Within DFT (PBEsol), an ultrathin sheet of SnS2 (in-plane strain: +1%, biaxial) is found to have an energy relative to the unstrained cell of 2.145 meV/atom and a mean in-plane stress, positive in tension of 0.847 N/m.

β-InSe (+1% strain applied along the [0001] axis) was studied in r²SCAN+D3(BJ), where its energy relative to the unstrained cell equals 0.270 meV/atom and its uniaxial stress, positive in tension equals 0.282 GPa.

Within GFN1-xTB (tight binding), GaAl2P3 [Cc, no. 9] (+2% strain applied along the [100] axis) is found to have an energy relative to the unstrained cell of 2.662 meV/atom and a uniaxial stress, positive in tension of 1.987 GPa.

Within PET-OMat-S (machine-learned potential), Mo5Ge3 [I4/mcm] (-0.75% uniaxial strain along [110]) is found to have an energy relative to the unstrained cell of 0.764 meV/atom and a uniaxial stress, positive in tension of -2.173 GPa.

Mg3HgZnS5 [R3m, no. 160] (+1% isotropic strain within the (11-20) plane) was studied in r2SCAN meta-GGA, where its energy relative to the unstrained cell equals 1.403 meV/atom and its mean in-plane stress, positive in tension equals 1.031 GPa.

Within GFN1-xTB (tight binding), Al2PAs [Pmn2_1, no. 31] (+1.2% strain applied along the [010] axis) is found to have an energy relative to the unstrained cell of 0.874 meV/atom and a uniaxial stress, positive in tension of 1.095 GPa.

PbGe4SiN8 [I-4] (-1.6% uniaxial strain along [001]) was studied in DFT (PBEsol), where its energy relative to the unstrained cell equals 1.296 meV/atom and its uniaxial stress, positive in tension equals -1.957 GPa.

Within SevenNet-0 (machine-learned potential), MgIn2Se2Te2 [C2] (-1.2% biaxial strain in the (001) plane) is found to have an energy relative to the unstrained cell of 1.578 meV/atom and a mean in-plane stress, positive in tension of -0.634 GPa.

InAl5As3P3 [P3m1, no. 156] (-2.25% strain along [11-20], no Poisson relaxation) was studied in SevenNet-l3i5 (machine-learned potential), where its energy relative to the unstrained cell equals 4.407 meV/atom and its uniaxial stress, positive in tension equals -2.779 GPa.

Within r2SCAN meta-GGA, CdZn2STe2 [C222, no. 21] (+1% isotropic strain within the (001) plane) is found to have an energy relative to the unstrained cell of 1.322 meV/atom and a mean in-plane stress, positive in tension of 0.845 GPa.

Within r2SCAN meta-GGA, Fe3Ir8 [C2/m, no. 12] (shear strain of +3.38% between the [001] and [010] directions) (remark: doubtful) is found to have an energy relative to the unstrained cell of 9.615 meV/atom and a shear stress of 6.654 GPa.

Within r2SCAN meta-GGA, MgHg2S3 [Cc, no. 9] (+2.4% strain along [010], no Poisson relaxation) is found to have an energy relative to the unstrained cell of 3.745 meV/atom and a uniaxial stress, positive in tension of 2.064 GPa.